Calculated properties

low cristobalite (SiO$_2$), neutral lithium interstitial defect, oxygen-rich, 24 atoms/cell
functional: PBE
formation energy: 1.49 eV

FePdSnPb$_3$ [C2]
functional: SevenNet-0 (machine-learned potential)
formation energy: 0.02 eV atom⁻¹